Simulation summary

Compound; Case; Theory; Remark; Mean bond distance of the stretching bonds [Å]; Longitudinal Cartesian force constant between the bonded atoms [eV/Å²]
OH-terminated α-cristobalite SiO2(101) with 4.9 single Si-OH groups per nm²; band of the C-C stretch of CH3 bonded to C (one mode per cell) at the reacting site after the step O-MoCl4* + AlEt3 → O-MoEtCl3* + AlEt2Cl (earlier: MoCl5 binds at O-H and loses Cl as HCl), cell area 1.6 nm²; r²SCAN+rVV10; the product may have lower forms; 1.524; 17.1